Calculated properties

rev-vdW-DF2 run on antiparallel two-layer stack with the lower GaSe layer on AbbA sites and the upper PtSe2 layer on CbA sites, stacking notation starts at the bottom, capitals mark anions, common in-plane lattice imposed on the layers (remark: not checked against measurements; sensitive to the choice of valence shells) finished: sliding energy relative to the AbbA BaC registry = -9.10 meV per unit cell, interlayer distance between facing atomic planes = 2.972 angstrom
r2SCAN+rVV10 run on an antiparallel bilayer of SnS2 on GaSe in AbbA AcB stacking, sites lettered from the bottom, anions in capitals, strained to a common lattice (remark: not checked against measurements) finished: sliding energy relative to the AbbA BaC registry = 71.50 meV per unit cell, interlayer distance between facing atomic planes = 3.866 angstrom, electrostatic potential offset between vacuum plateaus (top minus bottom) = -8.2 mV
DFT-LDA run on antiparallel bilayer of CdI2-type PbCl2 on InSe midway between AbbA BaC and AbbA CbA stacking, stacking notation starts at the bottom, capitals mark anions, common in-plane lattice imposed on the layers (remark: not checked against measurements) finished: sliding energy relative to the AbbA BaC registry = 19.01 meV per unit cell, interlayer distance between facing atomic planes = 2.961 angstrom, electrostatic potential offset between vacuum plateaus (top minus bottom) = 69.1 mV
rev-vdW-DF2 run on antiparallel bilayer of CdBr2 on InSe midway between AbbA BaC and AbbA CbA stacking, stacking notation starts at the bottom, capitals mark anions, common in-plane lattice imposed on the layers (remark: not checked against measurements; sensitive to the choice of valence shells) finished: sliding energy relative to the AbbA BaC registry = 14.04 meV per unit cell, interlayer distance between facing atomic planes = 3.238 angstrom
optB86b-vdW run on AbbA AcB-stacked antiparallel heterobilayer of SnS2 on GaS, stacking notation starts at the bottom, capitals mark anions, common in-plane lattice imposed on the layers (remark: not checked against measurements; sensitive to the choice of valence shells) finished: sliding energy relative to the AbbA BaC registry = 69.35 meV per unit cell, interlayer distance between facing atomic planes = 3.692 angstrom